First-principles data

Formula, Symmetry, System, Theory, Remark, Result
AlBAs2, #160, "neutral Al vacancy (V_{Al}) (site 2 of 2), 72-atom cell, chemical potentials of the pure elements", r²SCAN, doubtful, formation energy 1.86 eV
MnGa3, #136, -, PBEsol, -, elastic constant C13 81.14 GPa; elastic constant C33 152.3 GPa; elastic constant C44 87.97 GPa; largest spin moment on one atom 0.951 μB; Poisson's ratio (Hill average) 0.248; longitudinal speed of sound in a polycrystal 5.401 km/s